DFT results

[r2SCAN] AgCsO6P2 (space group C2): density = 3.69 g/cm³, energy above competing phases = 22 meV/atom, cohesive energy = 4.80 eV/atom
[r2SCAN+rVV10] BaCuNaO3 (space group P2/m): density = 4.82 g/cm³, cohesive energy = 4.39 eV/atom
[r2SCAN+rVV10] Bi2I2Mg (space group R-3m): density = 6.22 g/cm³, energy above competing phases = 53 meV/atom, cohesive energy = 2.64 eV/atom
[PBE] AuBiCa2 (space group Fm-3m): density = 7.30 g/cm³, cohesive energy = 3.19 eV/atom, states at Fermi level = 0.01 per eV per atom
[r2SCAN] H3Ni2Ta2 (space group P-4m2): density = 12.48 g/cm³, energy above competing phases = 95 meV/atom, cohesive energy = 4.73 eV/atom, states at Fermi level = 0.51 per eV per atom
[r2SCAN+rVV10] Nb2InC MAX phase (space group P63/mmc): density = 8.28 g/cm³, energy above competing phases = -49 meV/atom, cohesive energy = 6.52 eV/atom, states at Fermi level = 0.42 per eV per atom [measured: density 8.3 g/cm³]
[r2SCAN] BaNa2Pb (space group Pmmn): density = 4.40 g/cm³, energy above competing phases = -15 meV/atom, cohesive energy = 2.17 eV/atom, states at Fermi level = 0.03 per eV per atom
[r2SCAN] SrGeC3 (space group P6/mmm): density = 4.28 g/cm³, cohesive energy = 5.94 eV/atom, states at Fermi level = 0.26 per eV per atom
[r2SCAN+rVV10] Ba2PtTe (space group R-3m): density = 6.66 g/cm³, cohesive energy = 4.63 eV/atom
[r2SCAN+D4] Hg2RhSeF5 (space group Cm): density = 7.42 g/cm³, energy above competing phases = 66 meV/atom
[PBEsol] Li2CaSnS4 (space group I-42m): density = 3.04 g/cm³
[optB86b-vdW] barium iodate (Ba(IO3)2) (space group Cm): density = 4.88 g/cm³, energy above competing phases = 50 meV/atom [measured: Ba(IO3)2 (C2/c): density 5.23 g/cm³ (293 K)]
[r2SCAN] GeLiY (space group P-62m): density = 4.56 g/cm³, energy above competing phases = -88 meV/atom, cohesive energy = 4.01 eV/atom, states at Fermi level = 0.04 per eV per atom
[r2SCAN+U] delafossite CuCoO2 (space group R-3m): density = 6.54 g/cm³, energy above competing phases = -11 meV/atom
[r2SCAN] GaBr2O4(ClO2) (space group C2): density = 3.22 g/cm³, cohesive energy = 2.59 eV/atom
[r2SCAN] Ga2O7Si2 (space group C2/m): density = 4.47 g/cm³, cohesive energy = 5.71 eV/atom